crystal; space group; case; theory; remark; lattice thermal conductivity (LTC) at T = 200 K [W/m-K]; lattice thermal conductivity (LTC) at T = 400 K [W/m-K]; lattice thermal conductivity (LTC) at T = 600 K [W/m-K]
4H-silicon carbide; -; Gd-for-Si substitution, 4H polytype, quasicubic silicon site, -1 charge state, defect density 1 × 10²⁰ cm⁻³, without phonon-electron scattering, orientational average; HSE06 (partly with r2SCAN force constants) + T-matrix and Boltzmann transport; "the same calculation in r2SCAN missed its lab check on dopants that give free carriers; the defect's scattering is probably a little low; from a small supercell, whose images affect the defect strongly"; 177; 112; 84.3
diamond-cubic germanium; No. 227; Si interstitial, q = +2, n_def = 1 × 10²⁰ cm⁻³, no scattering by free carriers; r2SCAN + T-matrix and Boltzmann transport; this method missed its lab check on dopants that give free carriers; 60.7; 31.7; 21.8
cubic aluminum antimonide; No. 216; Te-for-Sb substitution, q = +1, n_def = 1 × 10²⁰ cm⁻³, no scattering by free carriers; r2SCAN + T-matrix and Boltzmann transport; "this method missed its lab check on dopants that give free carriers; the defect's scattering is probably a little low"; 83.7; 38.7; 23.7
zinc-blende GeSi; -; H interstitial, ordered cell, defect charge -1, defect density 1e20 cm⁻³, scattering by free carriers not included; r2SCAN + T-matrix and Boltzmann transport; "this method missed its lab check on dopants that give free carriers; the real, disordered material conducts heat much less well"; 116; 64.2; 45.4
wurtzite AlN; P63mc; Li on Al's site, neutral, 2 unpaired electrons, 1e20 defects/cm³, averaged over directions; r2SCAN + T-matrix and Boltzmann transport; "this method missed its lab check; leaves out scattering by the defect's spin or reorientation; the change in the bonds probably reaches beyond the atoms calculated; rough, as its electronic state depends on the k-points"; 202; 111; 79.8
monoclinic ZrO2; P21/c; Al on Zr's site, charge -1, no free-carrier scattering, 1e20 defects/cm³, averaged over directions; HSE06 (partly with r2SCAN force constants) + T-matrix and Boltzmann transport; "the same calculation in r2SCAN missed its lab check on dopants that give free carriers; the defect's scattering is probably a little low; the host's anharmonic force constants fit less well than usual"; 14.6; 7.46; 5.29
B4 zinc oxide; -; Ti-for-Zn substitution, charge state +2, free-carrier scattering neglected, defect concentration 1 × 10²⁰ cm⁻³, directionally averaged; PBEsol (partly with r2SCAN force constants) + T-matrix and Boltzmann transport; "the same calculation in r2SCAN missed its lab check on dopants that give free carriers; the defect's scattering is probably a little low"; 55.6; 26.2; 16.5
cubic BAs; F-43m; Cu on B's site, charge -2, no free-carrier scattering, 1e20 defects/cm³; PBEsol (partly with r2SCAN force constants) + T-matrix and Boltzmann transport; the same calculation in r2SCAN missed its lab check on dopants that give free carriers; 196; 122; 95.6
rutile SnO2; P42/mnm; Sb on Sn's site, charge +1, no free-carrier scattering, 1e20 defects/cm³, averaged over directions; r2SCAN + T-matrix and Boltzmann transport; "this method missed its lab check on dopants that give free carriers; the defect's scattering is probably a little low"; 75.1; 32.1; 20.3
silicon-I; -; substitutional Be impurity, q = -2, n_def = 1 × 10²⁰ cm⁻³, no scattering by free carriers; HSE06 (partly with r2SCAN force constants) + T-matrix and Boltzmann transport; the same calculation in r2SCAN missed its lab check on dopants that give free carriers; 232; 103; 65.9
zinc-blende InP; F-43m; C on In's site, neutral, 1 unpaired electron, C relaxed off the site, 1e20 defects/cm³; r2SCAN + T-matrix and Boltzmann transport; "this method missed its lab check; leaves out scattering by the defect's spin or reorientation"; 29.3; 17.3; 12.4
w-indium nitride; -; P-for-N substitution, isotropic average, with 1e20 neutral defects per cm³; r2SCAN + T-matrix and Boltzmann transport; this method missed its lab check; 101; 53.3; 35.9